Calculated properties

- monoclinic (P21/c) Hf0.75Zr0.25O2 with uncompensated vacancies on 3.12% of the O sites, stress-free, one quasi-random Hf24Zr8O62 cell: r2SCAN+rVV10 (remark: not checked against measurements) short lattice constant of the pseudocubic cell 5.091 Å, middle pseudocubic lattice parameter 5.199 Å, pseudocubic long-axis length 5.245 Å
- reaction Ti(C6H6)2* → Ti(cyclo[CCHCHCHCHCH])(C6H6)* + H* on Al-terminated Al3Ti(110): rev-vdW-DF2 (remark: this method puts whole depositions too far uphill) surface reaction energy ΔE, each adsorbate in its own cell -0.37 eV
- Ru(0001)-(2×2) with 0.25 ML of O in hcp sites, C atom (bonded to 2 H and 2 C) of intact adsorbed (2,4-dimethylpentadienyl)(ethylcyclopentadienyl)ruthenium, adsorbate coverage of 0.99 per nm²: r2SCAN+rVV10 bond length d(C-H) 1.10 Å, minimum bond distance r_min(C–C) 1.50 Å, maximum C–C bond length 1.52 Å, vertical offset Δz from the highest non-H atom of the pre-adsorption surface 2.8 Å
- wurtzite beryllium oxide, oxygen-site boron (B(O)): r2SCAN (remark: this charge state isn't settled) Bader charge on B for defect charge state q = +5 2.43 e, Bader charge on B for defect charge state q = +3 0.82 e, Bader charge on B for defect charge state q = +2 0.00 e, Bader charge on B for defect charge state q = 0 -1.59 e, Bader charge on B for defect charge state q = -1 -2.34 e, Bader charge on B for defect charge state q = -3 -3.81 e
- a-SiO₂ slab with 4.1 surface OH per nm², reaction O-H* + HfCp(NMe2)3 → O-Hf(C5H5)(NMe2)2* + HNMe2 (HfCp(NMe2)3 = (cyclopentadienyl)tris(dimethylamido)hafnium) at a full inhibitor layer of butyltrihydroxysilane (bound by Si(nBu)(OH)3 + H* → SiC4H11O2* + H2O; 2.8 per nm²), supercell area of 1.45 nm²: ωB97M-V//r2SCAN+rVV10 (remark: not checked against measurements; one patch of a glass that a learned potential made; the separated products may be too high; the slab has a lower form) reaction energy including product desorption, relative to the separated reactants -0.49 eV
- gas-phase ion-pair formation e⁻ + GeCp(OH) → GeCp⁺ + OH⁻ + e⁻: B2GP-PLYP-D3(BJ)//ωB97X-D3(BJ) (remark: not checked against measurements) thermochemical threshold Eth(0 K) 7.61 eV
- the Σ27 (115)[1-10] symmetric tilt grain boundary in rock-salt TaC: PBEsol + SOC + Landauer transport (remark: the same calculation in r2SCAN missed its lab check on pure metals' clean boundaries) RA 1.89 fΩ m², mean electron reflectance 65.7 %, Landauer conductance divided by cross-sectional area 0.3467 ×10¹⁵ S/m²
- K₄P₃ in No. 63, r²SCAN geometry, a < b < c setting: LAK + Boltzmann transport with a constant mean free path (remark: not checked against measurements; without dispersion, so weakly bound layers or chains may lie too far apart) transverse orbital magnetoresistance Δρ/ρ at Bλ = 100 T nm (averaged over three axes) 0.40 %, transverse orbital magnetoresistance Δρ/ρ at Bλ = 1000 T nm (averaged over three axes) 31 %, ordinary (orbital) longitudinal magnetoresistance averaged over three axes at a field–mean-free-path product of 100 T nm 0.15 %, ordinary (orbital) longitudinal magnetoresistance averaged over three axes at a field–mean-free-path product of 1000 T nm 7.6 %
- AlH(N(CH₃)₂)* → AlH* + N(CH₃)₂* on Al/Ni-terminated NiAl(110): rev-vdW-DF2 (remark: this method missed its lab check) transition-state energy relative to the adsorbed reactant 1.01 eV
- gaseous RhO3⁺, triplet, cation of: rhodium trioxide: B2GP-PLYP-D3(BJ)//ωB97X-D3(BJ) (remark: the singlet is spin-contaminated, so the true gap may differ much; a ground state's spin is unsure) Eel(S = 0) − Eel(S = 1) 0.11 eV
- single W adatom on W(110), with half a layer of O in threefold hollows (2×1), surface reaction allowed: RPBE (remark: the same calculation in r2SCAN+rVV10 missed its lab check; it reacts with the surface, and a lower structure may well be missing) binding energy relative to the free atom (positive = bound) 5.46 eV
- polar orthorhombic (space group No. 29) HfO₂ co-substituted with La (6.25% of cation sites) and Sc (6.25% of cation sites) plus compensating O-site vacancies (3.12% of O sites), stress-free, single Hf₂₈La₂Sc₂O₆₂ special quasirandom structure, collective polarization reversal through the nonpolar tetragonal intermediate: PBEsol (remark: not checked against measurements; the tetragonal structure is no minimum here, so the path may pass by others) switching barrier Eb 65.0 meV per formula unit, energy of the polarization-reversed state with respect to the starting state, for a fixed dopant arrangement 37.3 meV per formula unit, Ps along c (ΔP/2) 45.0 μC cm⁻²
- gaseous Ta(NH2), name: amidotantalum: r2SCAN-D4//ωB97X-D3(BJ) electronic energy difference E(quintet) − E(triplet) 0.17 eV
- initially clean Ir(111) after adsorption of 5.2 F atoms per nm², removal of one surface atom as IrF4(g), cell area 0.76 nm²: RPBE//r2SCAN+rVV10 (remark: not checked against measurements; an upper bound) removal energy at the easiest site found, with any ligands taken from the surface 3.61 eV
- HfF₄(100), reaction HfBr3* + F* + SiBr4(g) → HfBr4* + SiFBr3(g) at a top Hf atom (originally bonded to 6 F), cell area 1.52 nm²: ωB97M-V//r2SCAN+rVV10 (remark: not checked against measurements; a state may be metastable) ligand-uptake reaction energy 0.64 eV
- a-HfO₂ slab with 6.7 surface OH per nm², reaction HfI4 → HfI3* + I*, supercell area of 1.19 nm²: r2SCAN+rVV10 (remark: not checked against measurements; one patch of a glass that a learned potential made) final-state energy with products adsorbed, relative to reactants at infinite separation -2.54 eV